Calculated properties

We ran PET-MAD-S 1.6 (machine-learned potential) on wurtzite GaN (space group P63mc) (-1.5% biaxial strain in the (11-20) plane) and found that its energy relative to the unstrained cell is 6.166 meV/atom and its mean in-plane stress, positive in tension is -5.860 GPa.

We ran GGA-PBE on trigonal CaMg2Bi2 (space group P-3m1) (on the lattice of CaMg2Sb2) and found that its calculated band gap is 0.69 eV.

When trigonal Cd2SSe (space group P3m1) (-1.5% uniaxial strain along [0001]) is calculated with PET-OMAD-S (machine-learned potential) (remark: without LO-TO splitting), the highest zone-center phonon is 264 cm-1.

We ran GGA-PBEsol on Sr2ZrPbO6 (space group P4/mmm) and found that its volume is 14.6 Å³/atom.